{"formula": "Ti₃PtC₂", "sg": "P6₃/mmc, No. 194", "xc": "r²SCAN", "ΔHf [eV/atom]": -0.96}
{"formula": "C12H6Cl2N4O5", "sg": "P-1", "xc": "r²SCAN+rVV10", "distance between the nearest carbon and hydrogen atoms [Å]": 1.08, "distance between the nearest oxygen and nitrogen atoms [Å]": 1.22, "minimum N–N interatomic distance [Å]": 1.28, "minimum C–C interatomic distance [Å]": 1.38, "distance between the nearest carbon and chlorine atoms [Å]": 1.72}
{"formula": "Mg₂Ru₅GeSi₂", "sg": "P4/mbm, No. 127", "xc": "r²SCAN", "Fermi-level DOS projected onto Ru 4d orbitals (per eV per Ru atom)": 0.73, "Fermi-level DOS projected onto Ge 4s orbitals (per eV per Ge atom)": 0.011, "Fermi-level DOS projected onto Ge 4p orbitals (per eV per Ge atom)": 0.14, "Fermi-level DOS projected onto Si 3p orbitals (per eV per Si atom)": 0.11}
{"formula": "Ba₃SrAg₂", "sg": "C2/m, No. 12", "xc": "r²SCAN", "mean Bader basin volume V_Bader of Ba [Å^3]": 48.7, "mean Bader basin volume V_Bader of Sr [Å^3]": 43.2, "mean Bader basin volume V_Bader of Ag [Å^3]": 43.2}
{"formula": "C₇H₁₀S₂", "sg": "Fdd2, No. 43", "xc": "r²SCAN+rVV10", "ΔHf [eV/atom]": -0.03}
{"formula": "FeAl₂F₉", "sg": "P3̄m1, No. 164", "xc": "r²SCAN+U shifted to the HSE06 gap", "long-wavelength limit of the optical refractive index n∞": 1.40, "electronic part of the relative permittivity (εel)": 1.97, "n at 589 nm": 1.41, "birefringence in the long-wavelength limit": 0.004, "birefringence value (Δn) at λ = 589 nm": 0.004, "νd": 59}
{"formula": "Mg3RhSn3", "sg": "P63/mmc", "xc": "r²SCAN", "stiffness coefficient c11 [GPa]": 89.3, "stiffness coefficient c12 [GPa]": 47.0, "stiffness coefficient c13 [GPa]": 38.8, "stiffness coefficient c33 [GPa]": 110, "stiffness coefficient c44 [GPa]": 26.9}
{"formula": "K₂ThW₃O₁₂", "sg": "R3̄m, No. 166", "xc": "r²SCAN shifted to the HSE06 gap", "long-wavelength limit of the optical refractive index n∞": 2.07, "electronic part of the relative permittivity (εel)": 4.27, "n at 589 nm": 2.15, "birefringence in the long-wavelength limit": 0.037, "birefringence value (Δn) at λ = 589 nm": 0.035, "νd": 17}
{"formula": "beta-thallium(I) nitrate", "xc": "HSE06", "calculated E_gap [eV]": 4.68}
{"formula": "YIr₃B", "sg": "Pm3̄m, No. 221", "xc": "r²SCAN", "Y 4d orbital occupancy per atom": 2.1, "occupied Y 4d band centre relative to EF [eV]": -3.34, "Ir 5d orbital occupancy per atom": 7.9, "occupied Ir 5d band centre relative to EF [eV]": -3.23, "B 2p orbital occupancy per atom": 2.6, "occupied B 2p band centre relative to EF [eV]": -5.63}
{"formula": "NaCdSb", "sg": "Pnma, No. 62", "xc": "r²SCAN + spin-orbit coupling", "valence-band spin splitting Δv [meV]": 0.00, "spin-splitting parameter α of the valence band [eV Å]": 0.00, "spin splitting ΔCB [meV]": 0.00, "conduction-band spin-splitting coefficient α [eV Å]": 0.00}
{"formula": "C₁₀H₁₆N₆NiO₆", "sg": "P2₁/c, No. 14", "xc": "r²SCAN+rVV10", "mean Bader charge on nickel atoms [e]": 1.27, "mean Bader charge on carbon atoms [e]": 0.76, "mean Bader charge on oxygen atoms [e]": -0.98, "mean Bader charge on nitrogen atoms [e]": -1.00, "mean Bader charge on hydrogen atoms [e]": 0.18}
{"formula": "apatite-type Pb₅(PO₄)₃F", "xc": "r²SCAN shifted to the HSE06 gap", "long-wavelength limit of the optical refractive index n∞": 1.95, "electronic part of the relative permittivity (εel)": 3.79, "n at 589 nm": 1.99, "birefringence in the long-wavelength limit": 0.006, "birefringence value (Δn) at λ = 589 nm": 0.008, "νd": 34}
{"formula": "Zr₃N₂", "sg": "Immm, No. 71", "xc": "r²SCAN", "resistivity–mean free path product along the worst axis [×10⁻¹⁶ Ω m²]": 22.6}
{"formula": "Mg2MnPuO6", "sg": "R3", "xc": "r²SCAN+U", "magnetization M [μB per atom]": 0.70}
{"formula": "KIn₂F₇", "sg": "Immm, No. 71", "xc": "r²SCAN", "electric field gradient (EFG) Vzz at indium nuclei [×10²¹ V/m²]": 3.23, "asymmetry parameter of the electric field gradient at In": 0.40, "magnitude of the In quadrupole coupling constant [MHz]": 60.4, "position of the highest-frequency peak in the indium NQR spectrum [MHz]": 9.93}